Within r2SCAN meta-GGA, Ga$_5$InP$_2$Sb$_4$ (space group P3m1, trigonal) (at 2 GPa) is found to have a change in volume of -3.209 %.
Within r2SCAN meta-GGA, Al$_6$CuPt (space group P4/mmm, tetragonal) (at 12 GPa) is found to have a change in volume of -8.140 %.
CCl3F3Si (space group C2/m) (at 2 GPa) was studied in HSE06+D3 (remark: doubtful: two programs disagree under rVV10), where its change in volume equals -15.99 %.
C$_6$H$_{18}$Cr$_2$N$_{12}$ (space group R$\bar{3}$, rhombohedral) (at 1 GPa) was studied in r2SCAN+rVV10, where its change in volume equals -4.781 %.
BeMnS$_2$ (space group I$\bar{4}$2d, tetragonal) (at 3 GPa) was studied in r2SCAN meta-GGA, where its change in volume equals -3.618 %.
Ge$_2$SbScTe$_5$ (space group P3m1, trigonal) (at 1 GPa) was studied in r2SCAN+rVV10, where its change in volume equals -2.191 %.
Ge$_5$Mg$_2$O$_8$Zn (space group P4mm, tetragonal) (at 0.5 GPa) was studied in r2SCAN+rVV10, where its change in volume equals -1.440 %.
Cl$_6$InNa$_3$ (space group R3, rhombohedral) (at 1 GPa) was studied in HSE06 hybrid DFT, where its change in volume equals -3.950 %.
Within DFT (PBEsol), AlGd$_2$Rh$_3$ (space group R$\bar{3}$m, rhombohedral) (at 2.5 GPa) is found to have a change in volume of -1.690 %.
SrLa2Pd9 (space group R-3m) (at 12 GPa) was studied in r2SCAN meta-GGA, where its change in volume equals -8.015 %.
Within r2SCAN meta-GGA, Co$_3$Cu$_2$Ni$_2$ (space group R3m, rhombohedral) (at 6 GPa) is found to have a change in volume of -2.830 %.
Within HSE06 hybrid DFT, 1:2 ordered perovskite Ba$_3$MgO$_9$Ta$_2$ (at 3 GPa) is found to have a change in volume of -1.964 %.
AsGa$_2$In$_3$P$_4$ (space group I$\bar{4}$m2, tetragonal) (at 6 GPa) was studied in HSE06 hybrid DFT, where its change in volume equals -7.131 %.
AsCl$_3$ (space group R$\bar{3}$, rhombohedral) (at 2 GPa) was studied in HSE06+D3, where its change in volume equals -22.62 %.
chalcopyrite AgAlS$_2$ (at 1 GPa) was studied in HSE06 hybrid DFT, where its change in volume equals -1.503 %.
InPd$_6$V (space group P4/mmm, tetragonal) (at 2.5 GPa) was studied in r2SCAN meta-GGA, where its change in volume equals -1.397 %.
Al4SiC4 (space group P63mc) (at 1.5 GPa) was studied in HSE06 hybrid DFT, where its change in volume equals -0.808 %.
CoPd (space group R$\bar{3}$m, rhombohedral) (at 9 GPa) was studied in DFT (PBEsol), where its change in volume equals -3.740 %.
AlIrO$_4$ (space group I4$_1$md, tetragonal) (at 7.5 GPa) was studied in r2SCAN meta-GGA, where its change in volume equals -2.699 %.
Fe$_4$Ni$_5$ (space group I4/m, tetragonal) (at 15 GPa) was studied in DFT (PBEsol), where its change in volume equals -6.045 %.
CrPd$_3$ (space group I4/mmm, tetragonal) (at 7.5 GPa) was studied in r2SCAN meta-GGA, where its change in volume equals -4.027 %.
Mo$_3$Nb$_5$ (space group P4/mmm, tetragonal) (at 15 GPa) was studied in r2SCAN meta-GGA, where its change in volume equals -6.122 %.
Within r2SCAN meta-GGA, Ga$_5$Ni$_2$Pt$_2$Ru (space group P4mm, tetragonal) (at 6 GPa) is found to have a change in volume of -2.930 %.
AgAl$_4$Cu$_2$ (space group R$\bar{3}$m, rhombohedral) (at 2 GPa) was studied in r2SCAN meta-GGA, where its change in volume equals -1.723 %.
Within r2SCAN meta-GGA, GaY$_4$Zn$_3$ (space group R$\bar{3}$m, rhombohedral) (at 2 GPa) is found to have a change in volume of -2.786 %.
Within HSE06 hybrid DFT, BaMgO$_8$SSe (space group R3, rhombohedral) (at 7.5 GPa) is found to have a change in volume of -10.88 %.
Ba$_2$PbRuS$_6$ (space group P4/mmm, tetragonal) (at 1 GPa) was studied in r2SCAN meta-GGA, where its change in volume equals -1.631 %.
Within r2SCAN+D3(BJ), C2H10N2O5 (space group P21212) (at 4 GPa) is found to have a change in volume of -11.00 %.
Mn6Co7 (space group R-3m) (at 4 GPa) was studied in DFT (PBEsol) (remark: doubtful: the cells may be in different spin or electronic states, so their differences needn't come from the stated change), where its change in volume equals -4.917 %.
AlLiO$_2$ (space group P6$_3$/mmc, hexagonal) (at 8 GPa) was studied in HSE06 hybrid DFT, where its change in volume equals -4.741 %.
Within r2SCAN meta-GGA, Tl4Se5Te (space group I4/m) (at 1.5 GPa) is found to have a change in volume of -3.614 %.
C$_8$H$_6$F$_3$NO (space group P$\bar{1}$, triclinic) (at 4.5 GPa) was studied in r2SCAN+D3(BJ), where its change in volume equals -17.31 %.